Computed values

HfAg2I2Cl4 (P2/c), carriers: holes / HSE06 with spin-orbit coupling where it matters, averaged at 300 K / ⟨mh*⟩ (HSE06) 1.15 m₀
ZnBeS2 (Pmc21) / HSE06 with spin-orbit coupling where it matters, averaged at 300 K, over all directions / ⟨mh*⟩ (HSE06) 0.83 m₀